compound  symmetry  theory  remark  ΔE_mix vs. P2/m Hf₂ZrN₃ and P2/m Hf₂ZrC₃ [meV per atom]
Hf2ZrC2N  P2/m  PBE  doubtful: it includes the strain energy of another functional's geometry  -58.59